First-principles data

1. Na6 O1 Te2 (space group P-3m1, no. 164): GGA-PBEsol (remark: without LO-TO splitting) maximum zone-center phonon frequency (no LO-TO splitting) 363 cm-1
2. Al1 Au1 Hf1 (10-10) (space group P-62m, no. 189), 17.5 Å thick film: r2SCAN+D3(BJ)-ATM surface energy 2.28 J/m2
3. Au2 Ba1 Ga1 Ge1 (100) (space group P4/nmm, no. 129), 9.2 Å thick film: r2SCAN+SOC surface energy 0.79 J/m2
4. P1 Sc3 Te1 (010) (space group P2₁/m, no. 11), 5.8 Å thick film: r2SCAN+SOC DOS within ~0.2 eV of EF 0.995 states/eV per atom
5. Cu1 Na1 P1 Rb1 (space group P2₁/m, no. 11), neutral Cu vacancy, vs. pure elements, 32 atoms/cell: r²SCAN formation energy 1.35 eV
6. Ca1 S2 Y1 (space group P4/mmm, no. 123): PET-OMat-S (machine-learned potential) (remark: without LO-TO splitting) maximum zone-center phonon frequency (no LO-TO splitting) 290 cm-1
7. Ge3 Hf5 (space group P6₃/mcm, no. 193), Ta at the Hf position (15-fold site), site fraction 1/20: GGA-PBEsol DOS within ~0.4 eV of EF 0.530 states/eV per atom
8. Ba1 Cu1 Ga2 Pd1 (110) (space group P4/nmm, no. 129), 4.4 Å thick film: LDA theoretical bandgap energy 0.00 eV
9. Pd1 Sb2 Zr1 (space group P4/nmm, no. 129): GGA-PBEsol DOS within ~0.2 eV of EF 0.404 states/eV per atom, Voigt–Reuss–Hill shear modulus 42.50 GPa, modulus of elasticity (Hill average) 113.1 GPa, C11 156.1 GPa, C12 92.13 GPa, C13 90.42 GPa
10. HfZrAuAg (space group P4mm), (110) surface, 4.9 Å film: r2SCAN+SOC theoretical bandgap energy 0.00 eV
11. Rb2CaBr4 (space group C2/m): LDA mean electronic dielectric constant ε∞ 2.922, mean long-wavelength refractive index 1.709, lowest optical-branch frequency at the BZ center (negative for an imaginary mode) 53.22 cm-1
12. Hf1 Se1 Te3 Zr1 (space group Cm, no. 8): rVV10 theoretical bandgap energy 0.00 eV
13. Ga1 In3 P1 Sb3 (space group R3m, no. 160), Te at the P position, site fraction 1/4: HSE DOS within ~0.4 eV of EF 0.119 states/eV per atom
14. S2 Sc3 Se1 (001) (space group Immm, no. 71), 5.6 Å thick film: r²SCAN theoretical bandgap energy 0.00 eV
15. Cd2 Hg2 Mg1 Te5 (010) (space group Imm2, no. 44), 6.9 Å thick film: GGA-PBEsol surface energy 0.27 J/m2
16. Cl4 Cs2 I2 Nb1 (100) (space group I4/mmm, no. 139), 3.9 Å thick film: optB88-vdW (remark: doubtful: it includes the strain energy of another functional's geometry) surface energy 0.23 J/m2
17. Cu3 Ga2 Mg1 (10-10) (space group P6₃/mmc, no. 194), 7.2 Å thick film: r²SCAN nearest-neighbor distance averaged over all atoms 2.490 Å, z_max − z_min of the slab's atomic positions 5.870 Å, shortest interatomic distance 2.428 Å
18. Cd2Zn5S7 (space group R3m), P substituting for S (site 5 of 7), 1 in 21: r²SCAN ΔE_sub 2.70 eV
19. N1 Sn1 Y2 (space group R-3m, no. 166), neutral Sn vacancy, vs. pure elements, 28 atoms/cell: PET-OMat-S (machine-learned potential) formation energy 1.79 eV
20. Ag1 C1 K1 O3 (space group Pcca, no. 54): HSE theoretical largest energy gap near the Fermi level 3.800 eV, theoretical HOMO-LUMO gap 3.800 eV
21. Ag1 C2 Na1 (110) (space group P4/mmm, no. 123), 15.8 Å thick film: r²SCAN theoretical bandgap energy 1.50 eV
22. Sn1 V1 W1 (space group I4/mmm, no. 139), Ta at the vanadium position, site fraction 1/10: optB86b-vdW (remark: doubtful: it includes the strain energy of another functional's geometry) ΔE_sub 0.35 eV
23. Pt4 Rh1 (110) (space group I4/m, no. 87), 4.4 Å thick film: LDA DOS within ~0.2 eV of EF 2.256 states/eV per atom
24. Fe1 Hf4 (100) (space group I4/m, no. 87), 7.7 Å thick film: r²SCAN theoretical bandgap energy 0.00 eV